Computed values

At the rev-vdW-DF2 level, an ordered monolayer of the phosphonic acid C12H11O3P (R-PO(OH)2 → RPO3H* + ½ H2, R = biphenyl-4-yl) on clean Cu(111) (remark: not checked against measurements; a small difference, which magnifies errors) shows a differential reaction energy per molecule from 3.64 to 4.55 molecules/nm² (negative = favorable) of -1.5 eV and a differential reaction energy per molecule from 4.55 to 5.21 molecules/nm² (negative = favorable) of 3.2 eV.
According to rev-vdW-DF2//r2SCAN+rVV10, bis(2,4-dimethylpentadienyl)ruthenium adsorbed on a-SiO2 slab with 4.1 surface OH per nm² (A = 1.45 nm² per cell) (remark: not checked against measurements; one patch of a glass that a learned potential made; the slab has a lower form) has a molecular E_ads, negative for exothermic adsorption of -1.14 eV.
At the DFT (r2SCAN) level, an In atom (bonded to 5 O; 3.08 Å from the defect) at an O vacancy (charge +2; the missing O was bonded to 1 In, 2 Ga and 1 Zn; nearest metals In at 2.2 Å, Zn at 2.4 Å, Ga at 2.5 Å, Ga at 2.8 Å and In at 3.1 Å) in non-crystalline InGaZnO4 formed by cooling at 3 kelvin per picosecond (remark: not checked against measurements; a learned potential made the glass; without the cell's charged background, about 0.2 eV higher per unit of positive charge; with the core hole its sign may differ) shows an In 1s binding energy shift in the initial-state approximation, relative to the In mean in the pristine film of 0.12 eV and an initial-state chemical shift of the In 1s XPS binding energy from the same atom's defect-free value of 0.22 eV.
According to HSE06 on r2SCAN geometries, an O atom (bonded to 2 Ga and 2 Zn; 2.76 Å from the defect) at an O vacancy holding two H (charge +2; as one H on metal and a hydroxyl; the missing O was bonded to 1 Ga and 3 Zn; nearest metals Ga at 1.7 Å, Zn at 2.0 Å, Zn at 2.1 Å, Zn at 2.4 Å and Ga at 3.3 Å) in amorphous In-Ga-Zn-O (In:Ga:Zn = 1:3:6) (remark: such values missed their lab check; a learned potential made the glass; includes a lasting rearrangement of the glass; the sign means little, as η is near 1) has a ¹⁷O quadrupole coupling constant (C_Q) of 3.16 MHz.
At the r2SCAN molecular dynamics level, one impact of a neutral 15 eV Ar atom on clean m-HfO2(-111) (incident along the normal, aimed at a point 0.1 Å from the highest Hf atom, on a line that passes 1.69 Å from O at the top and 0.10 Å from Hf 0.9 Å below the top, slab at 0 K) (remark: one trajectory, not a mean) shows a maximum Ar penetration depth (measured from the highest target atom, negative above it) of -0.75 Å, a closest-approach distance r_min of the projectile to any hafnium atom of 1.71 Å, a closest-approach distance r_min of the projectile to any oxygen atom of 2.11 Å, a maximum E_recoil over all O atoms of the slab of 0.69 eV and a maximum E_recoil over all Hf atoms of the slab of 5.85 eV.
According to LAK, Pt2In3 in P-3m1 (r2SCAN structure) has an average Fermi velocity of 11.5 ×10⁵ m/s.
According to ωB97M-V//ωB97X-D3(BJ), the gas-phase dissociative ionization e⁻ + HfH3 → HfH2⁺ + H + 2 e⁻ (remark: not checked against measurements) has a thermochemical threshold at 0 K of 10.21 eV.
According to DFT-PBEsol, monoclinic ZrO2 (space group P21/c) with 12.5% Ce on the cation sublattice, the dopants stacked plane by plane in adjacent cation planes perpendicular to the c axis of the polar phase (Zr28Ce4O64 cell at its equilibrium lattice parameters) (remark: not checked against measurements) has an average ion-clamped dielectric constant ε_∞ of 5.57.
At the transition-state theory on RPBE with r2SCAN+rVV10's prefactor level, one adsorbed Al atom at a B-type step (triangular microfacet) of Al(111) with an alternating Al–In step edge (remark: the same calculation in r2SCAN+rVV10 missed its lab check on barriers; the adatom is metastable, as it's lower once it enters or rearranges the surface; the added element's arrangement is assumed) shows a hopping rate per path along the step edge, at its foot, at 25 °C of 4e+08 s⁻¹, a hopping rate per path along the step edge, at its foot, at 100 °C of 2.5e+09 s⁻¹, a hopping rate per path along the step edge, at its foot, at 250 °C of 2.1e+10 s⁻¹ and a hopping rate per path along the step edge, at its foot, at 400 °C of 6.6e+10 s⁻¹.
According to DFT (LDA), polar orthorhombic Hf0.5Zr0.5O2 (space group 29) with cation-site Fe at 6.25% and compensating O vacancies on 1.56% of the O sublattice (unstressed, disorder represented by a single Hf15Zr15Fe2O63 quasirandom cell) (remark: not checked against measurements) has a Hill-averaged bulk modulus of 207 GPa and a Hill average of the shear modulus, μ_H of 102 GPa.
At the HSE06 on r2SCAN geometries level, a Zn atom (bonded to 4 O; 2.26 Å from the defect) at interstitial H (charge -1; as a hydroxyl; nearest metals Zn at 2.3 Å, Zn at 2.6 Å, Zn at 2.6 Å, In at 2.7 Å and Ga at 3.0 Å) in amorphous In-Ga-Zn-O (In:Ga:Zn = 5:1:3) (remark: such values missed their lab check; a learned potential made the glass; it may ionize in a larger cell; metals trap two of the electrons, and in HSE06 such forms are almost never as stable as charge +1) shows a C_Q(⁶⁷Zn) of -28.7 MHz.
At the B3LYP-D4/C-PCM level, the first transition state in the aqueous cleavage of the Si-O bond of Si(OSi(OH)3)2(OH)-OSi(OH)3 (a cluster model of SiO2) by HF (3 further explicit waters, etchant at 1 mol/L, associative path; at this point: Si-F forms and H transfer) shows a length of the Si–O bond to the leaving group of 1.639 Å, an imag. freq. (abs. value) of 182 cm⁻¹, a bond-forming Si–F distance of 2.171 Å and an angle between the forming bond and the leaving-group bond of 83 degrees.
According to r2SCAN-D4/SMD//B3LYP-D4 with no outer waters, the ligand exchange reaction [Zn(H2O)6]²⁺ + C3H4N2 → [Zn(C3H4N2)(H2O)5]²⁺ + H2O in water (ligand, in any protonation state: imidazole) (remark: the same calculation in ωB97M-V/SMD missed its lab check; the method's mean absolute error on like measurements is 8.8 log units) has a log K for binding at 25 °C of 2.6.
At the PBE0-D3(BJ)//ωB97X-D3(BJ) level, the gas-phase reaction TaCl5 + HI → TaCl4I + HCl (remark: the same calculation in ωB97M-V missed its lab check on activation energies) shows an enthalpic barrier at 298 K from infinitely separated reactants along the singlet reaction path of 13.4 kJ mol⁻¹.
According to a collision-limit estimate on r2SCAN-D4//PBE0-D3(BJ), the gas-phase reaction Li(OMe) → Li + OMe (remark: not checked against measurements) has a log10 of an upper bound on the high-pressure rate constant in s⁻¹ at 200 °C of -21.8, a log10 of an upper bound on the high-pressure rate constant in s⁻¹ at 300 °C of -15.1 and a log10 of an upper bound on the high-pressure rate constant in s⁻¹ at 400 °C of -10.4.
According to hybrid DFT (HSE06), an O atom (bonded to 3 Al at 1.75 to 2.17 Å; 5.4 Å into the amorphous Al2O3 from the interface) in a stack of Al2O3/Ge(001) interface (remark: one small model of the interface) has a ground-state IAO charge of O of -0.91 e.
At the DFT (r2SCAN) level, monoclinic (P21/c) ZrO2 with Ca on 6.25% of the cation sites and W on 6.25% of the cation sites (stress-free, one quasi-random Zr28Ca2W2O64 cell) shows a direction-averaged clamped-strain static permittivity of 21.5, a smallest principal static relative permittivity, strain-clamped of 17.4, a median principal value of the static relative permittivity tensor, constant strain of 22.9 and a largest principal static dielectric constant at fixed strain of 24.2.
According to ωB97M-V/C-PCM//B3LYP-D4 with no outer waters, the aqueous equilibrium [Mn(H2O)6]²⁺ + C2H4O7P2⁴⁻ ⇌ [Mn(C2H4O7P2)(H2O)4]²⁻ + 2 H2O (ligand, in any protonation state: 1-hydroxyethane-1,1-diphosphonate) (remark: the same calculation in ωB97M-V/SMD missed its lab check) has a log K for binding at 25 °C of 42.6.
According to ωB97M-V//ωB97X-D3(BJ), gaseous ZrH⁻ (triplet, anion of: zirconium monohydride) (remark: the singlet is spin-contaminated, so the true gap is probably about twice this) has an E_el(S = 0) − E_el(S = 1) of 0.29 eV.
At the rev-vdW-DF2 level, an ordered monolayer of the thiol C8H18S (R-SH → RS* + H*, R = octyl, H* on a surface anion) on bare (111)-oriented Cu2O surface (1-molecule cell, 3.23 molecules/nm²) (remark: this kind of calculation missed its lab check; a non-stoichiometric surface may be more stable; includes a rearrangement of the surface) shows a monolayer height, measured from the uncoated surface's highest atom to the molecules' highest atom with H omitted of 7.9 Å.
According to DFT (r2SCAN), vacancy-assisted Cu migration in vanadium nitride (VN) in P-6m2, no. 187 (on the N sublattice, in a pair with one N vacancy) has a q_Bader(Cu) at the transition state of -0.68 e, a magnetic moment of Cu at the transition state of 0.07 Bohr magnetons, a relaxation volume at the saddle point of 12.9 Å³, a shortest Cu-V interatomic distance at the saddle point of 2.16 Å and a shortest Cu-N interatomic distance at the saddle point of 2.66 Å.
At the HSE06 on r2SCAN geometries level, an O atom (bonded to 3 Ga; 2.60 Å from the defect) at an O vacancy holding one H (charge -1; as H on metal; the missing O was bonded to 3 Ga; nearest metals Ga at 1.5 Å, Ga at 1.7 Å, Ga at 2.1 Å, Ga at 3.2 Å and Ga at 3.4 Å) in amorphous Ga-Zn-O with Ga:Zn = 5:1 (remark: such values missed their lab check; a learned potential made the glass; metals trap two of the electrons, and in HSE06 such forms are almost never as stable as charge +1) shows a ¹⁷O quadrupole coupling constant (C_Q) of 5.85 MHz.
At the r2SCAN on HSE06 geometries level, N on O's site in Si2N2O in Cmc21 (charge +1, spin 1, about Cs symmetry, nucleus: N with 3 Si at 1.70 to 1.74 Å, 2.71 Å from the atom with the most spin, mean of 2 alike) (remark: HSE06, which gave the structure, may spread the hole too far; in a test radical the isotropic part was over 25% off the all-electron value) shows a ¹⁴N isotropic hyperfine coupling constant of 4.32 MHz and an axial part b of the ¹⁴N hyperfine interaction (A∥ = a_iso + 2b) of 2.41 MHz.
According to r2SCAN+rVV10, one H2 molecule in glassy Al2SiO5 (TS at one cell's bottleneck, 3 Al/3 Si/6 O ring, center 1.74 Å from nearest undisplaced glass atom, min. contact H–O 2.06 Å) (remark: a learned potential made the glass) has a total Bader charge of the molecule of -0.01 e, a molecular bond length of 0.742 Å, a maximum atomic displacement of the glass of 0.66 Å and a strain energy stored in the glass of 0.35 eV.
According to rev-vdW-DF2//r2SCAN+rVV10, the reaction aniline → C6H6N* + H* (by C-H scission) on bare WC(0001), ending in W (A = 0.88 nm² per cell) (remark: r2SCAN+rVV10 missed its lab check on barriers) has an energy barrier with respect to the adsorbed state of 1.21 eV and a transition-state energy relative to the separated reactants of -1.92 eV.
According to PBEsol with a finer k-mesh on r2SCAN+rVV10 geometries, (111)-oriented polar orthorhombic Hf0.5Zr0.5O2 (space group Pca2_1) between short-circuited (0001)-oriented ruthenium electrodes (6 cation planes thick, ordered alloy, hcp Ru strained to fit the film, abrupt single-domain model, polarization counted from cubic fluorite, with 1 O removed for each outermost cation at its top interface, polarized toward the top interface) (remark: the same calculation in HSE06 missed its lab check) has an electron barrier Φ_e at the interface with negative bound polarization charge of 1.46 eV, an electron injection barrier at the electrode to which the polarization points of 1.23 eV, a hole barrier height for polarization directed away from the interface of 2.55 eV and a hole Schottky barrier height with polarization pointing toward the interface of 2.78 eV.
According to HSE06 + transition-state theory with r2SCAN prefactors, interstitial H in non-crystalline Ga-Zn oxide of metal ratio Ga:Zn = 1:5 (N = 150 atoms, sample 5) (remark: a learned potential made the glass; the activation energy is too high, to judge by measurements) has a base-10 logarithm of the defect diffusivity in cm²/s at 100 °C, Fermi energy at the conduction band edge, with trapping at charge -1 of -18.2, a base-10 logarithm of the defect diffusivity in cm²/s at 200 °C, Fermi energy at the conduction band edge, with trapping at charge -1 of -14.4, a base-10 logarithm of the defect diffusivity in cm²/s at 300 °C, Fermi energy at the conduction band edge, with trapping at charge -1 of -11.9 and a base-10 logarithm of the defect diffusivity in cm²/s at 400 °C, Fermi energy at the conduction band edge, with trapping at charge -1 of -10.1.
At the transition-state theory on rev-vdW-DF2//r2SCAN+rVV10 level, tricarbonyl(trimethylenemethane)ruthenium adsorbed on a full inhibitor layer of trimethylamine (bound by NMe3 → C3H8N* + ½ H2; 3.2 per nm²) on clean Ru(0001) (1.57 nm² supercell, gas pressure 10 Pa) (remark: not checked against measurements; it binds more strongly between the inhibitors; rates may be too high at low temperature; with estimated vibrations) shows a log10 of the equilibrium fractional coverage by the intact molecule at 250 °C, ignoring reactions of -8.9.
At the r2SCAN+rVV10//rev-vdW-DF2 level, Si-terminated NbSi2(10-12) with an adlayer of SiF (in-plane cell area 1.53 nm²) (remark: not checked against measurements; the surface itself rearranges; at best metastable in rev-vdW-DF2) shows an integral formation energy per adsorbate at 11.7 nm⁻² coverage, vs. HF(g), SiH4(g) and H2(g) of -1.31 eV and an integral formation energy per adsorbate at 13.0 nm⁻² coverage, vs. HF(g), SiH4(g) and H2(g) of -1.23 eV.
At the DFT-PBEsol level, rocksalt-structured GaN with 25% of its cation sites taken by Mg and 25% by Ti (unstressed, disorder represented by a single Ga24Mg12Ti12N48 quasirandom cell) (remark: not checked against measurements) shows a lattice constant a of 4.251 Å.
According to transition-state theory on RPBE//r2SCAN+rVV10, the reaction SiCl2(g) + H* → SiHCl2* (insertion in a surface bond) at a surface Si atom on H-passivated Si(001)-(2×1) with −1.5% biaxial in-plane strain (A = 2.29 nm² per surface cell) (remark: not checked against measurements) has a log10 r (r in s⁻¹ per free site), from the gas phase at 1 Torr and 400 °C of -4.9, a log10 r (r in s⁻¹ per free site), from the gas phase at 1 Torr and 600 °C of -3.4, a log10 r (r in s⁻¹ per free site), from the gas phase at 1 Torr and 800 °C of -2.4 and a log10 r (r in s⁻¹ per free site), from the gas phase at 1 Torr and 1000 °C of -1.7.
According to DFT-PBEsol, Co on Ag's site next to a vacancy of Ag in Ag in Fm-3m (in the lowest form on its migration path) has a m_loc (solute) of 1.7 Bohr magnetons and a defect-induced magnetic moment change ΔM of 1.5 Bohr magnetons.